crystal & space group & system & theory & remark & result \\
\hline
inverse perovskite La$_{3}$SnN & - & - & HSE12s & - & DOS within ~0.4 eV of E$_{F}$ 0.555 states/eV per atom; maximum phonon frequency at Γ (simulation cell) 323.2 cm^-1 \\
tetragonal AlB$_{2}$N$_{3}$ & I-4m2 & - & r2SCAN meta-GGA & without LO-TO splitting & top zone-centre optical mode 1128 cm^-1 \\
monoclinic NaGaSe$_{2}$O$_{8}$ & C2/m & - & DFT (PBEsol) & - & m$_{h}$* (harmonic average over directions) 1.968 m_e; Voigt–Reuss–Hill shear modulus 27.31 GPa; VRH-averaged elastic modulus E 65.97 GPa; Voigt-Reuss-Hill Poisson ratio ν$_{VRH}$ 0.208; polycrystalline longitudinal sound velocity 4.329 km s⁻¹ \\
monoclinic YScGe$_{2}$O$_{7}$ & C2 & -0.8% biaxial strain in the (001) plane & r2SCAN meta-GGA & - & cell volume per atom 13.0 Å^3/atom \\
tetragonal TaNbWMo & P4mm & - & DFT (PBEsol) & - & heat of formation -0.12 eV atom⁻¹ \\
monoclinic InB$_{3}$N$_{4}$ & Pm & - & DFT (PBEsol) & - & cell volume per atom 8.7 Å^3/atom \\
trigonal HfSSe & P3m1 & -2.4% biaxial strain in the (0001) plane & PET-OMat-S+D3(BJ) (machine-learned potential) & without LO-TO splitting & top zone-centre optical mode 339 cm^-1 \\
monoclinic Hf$_{3}$N$_{4}$ & C2/m & -0.75% biaxial strain in the (001) plane & r2SCAN meta-GGA & - & frequency of the lowest Γ-point optical mode (negative values denote imaginary frequencies) 90.96 cm^-1 \\